Simulation summary

- WPdSi in #62: DFT (PBEsol) D(E) averaged from about 0.4 eV below to about 0.4 eV above EF 0.604 states/eV per atom
- TaWMoP3 in #25: r2SCAN+SOC D(E) averaged from about 0.4 eV below to about 0.4 eV above EF 0.349 states/eV per atom
- Co8Cu in #139, neutral Cu antisite on the Co site (next to 10 Co and 2 Cu), 27-site supercell: DFT (PBEsol) D(E) averaged from about 0.4 eV below to about 0.4 eV above EF 1.058 states/eV per atom, spin polarisation near the Fermi level -58.25 %, cell spin magnetic moment 35.99 μ_B, maximum local spin moment 1.654 μ_B
- BaLaFeO4 in I4mm: DFT (r2SCAN) D(E) averaged from about 0.4 eV below to about 0.4 eV above EF 0.189 states/eV per atom, spin polarisation near the Fermi level -66.86 %, maximum local spin moment 3.813 μ_B
- CaMgAl4 in #216: DFT (PBEsol) D(E) averaged from about 0.4 eV below to about 0.4 eV above EF 0.489 states/eV per atom, GH 26.43 GPa, modulus of elasticity (Hill average) 69.30 GPa, elastic tensor component C11 102.5 GPa, elastic tensor component C12 40.27 GPa, elastic tensor component C44 23.70 GPa
- Pt4AuZn10 in #12, neutral Zn self-interstitial, 45-site supercell: SG4 D(E) averaged from about 0.4 eV below to about 0.4 eV above EF 0.334 states/eV per atom
- Ti2ZnSn in #123: SOGGA11 D(E) averaged from about 0.4 eV below to about 0.4 eV above EF 0.876 states/eV per atom
- Na2MgIrO4 in P2/m: DFT (r2SCAN) D(E) averaged from about 0.4 eV below to about 0.4 eV above EF 0.310 states/eV per atom, spin polarisation near the Fermi level -70.35 %, maximum local spin moment 0.532 μ_B
- Cu6InO8 in Fm-3m: AM05 D(E) averaged from about 0.4 eV below to about 0.4 eV above EF 0.455 states/eV per atom
- ordered W1.5Mo1.5Pt in #99, Ga atom occupying a Pt lattice site (next to 4 Mo and 8 W), 1/8 substitution: r2SCAN+SOC D(E) averaged from about 0.4 eV below to about 0.4 eV above EF 0.702 states/eV per atom
- TaWS3Se in #1: DFT-LDA D(E) averaged from about 0.4 eV below to about 0.4 eV above EF 0.470 states/eV per atom
- RhCo5Pt2 in #139: GAM D(E) averaged from about 0.4 eV below to about 0.4 eV above EF 1.087 states/eV per atom, spin polarisation near the Fermi level -69.32 %, maximum local spin moment 1.983 μ_B
- Ba2NiAuAs2 in #187, neutral Au self-interstitial, 24-site supercell: DFT (r2SCAN) (remark: doubtful: a label or description may not fit the structure that was computed) D(E) averaged from about 0.4 eV below to about 0.4 eV above EF 0.321 states/eV per atom
- HfRhGe in P31m, Zn substituting for Ge (next to 3 Hf and 6 Rh), 1 in 9: rVV10 D(E) averaged from about 0.4 eV below to about 0.4 eV above EF 0.583 states/eV per atom
- SrCu2O3 in #65, C atom occupying an O lattice site (6-fold site), C doping level: 5.56%: hybrid DFT (HSE06) D(E) averaged from about 0.4 eV below to about 0.4 eV above EF 0.220 states/eV per atom
- MnFe4Co2 in #42, Ru atom occupying a Fe lattice site (next to 6 Fe and 2 Mn), Ru doping level: 25%: GAM D(E) averaged from about 0.4 eV below to about 0.4 eV above EF 1.004 states/eV per atom, spin polarisation near the Fermi level -35.36 %, cell spin magnetic moment 14.15 μ_B, maximum local spin moment 2.792 μ_B
- Mg4RhPd2Au in #166, neutral Mg antisite on the Rh site, 32-site supercell: hybrid DFT (HSE06) D(E) averaged from about 0.4 eV below to about 0.4 eV above EF 0.321 states/eV per atom
- LaRhSn in #157: hybrid DFT (HSE06) D(E) averaged from about 0.4 eV below to about 0.4 eV above EF 0.505 states/eV per atom
- Sc6Al2O in #225, C atom occupying an O lattice site, 1/4 substitution: BEEF-vdW D(E) averaged from about 0.4 eV below to about 0.4 eV above EF 0.959 states/eV per atom
- ordered NiTe0.5Se1.5, 2D form: DFT (r2SCAN) D(E) averaged from about 0.4 eV below to about 0.4 eV above EF 0.430 states/eV per atom
- Ti5MoZn4 in #123: r2SCAN+rVV10+SOC D(E) averaged from about 0.4 eV below to about 0.4 eV above EF 0.768 states/eV per atom
- IrBi2O6 in #7: DFT (r2SCAN) D(E) averaged from about 0.4 eV below to about 0.4 eV above EF 0.492 states/eV per atom
- Y5Au2Sb in #140: DFT (PBEsol) D(E) averaged from about 0.4 eV below to about 0.4 eV above EF 0.903 states/eV per atom
- Na4TcO5 in #79: DFT (r2SCAN) (remark: doubtful: the cells may be in different spin or electronic states, so their differences needn't come from the stated change) D(E) averaged from about 0.4 eV below to about 0.4 eV above EF 0.381 states/eV per atom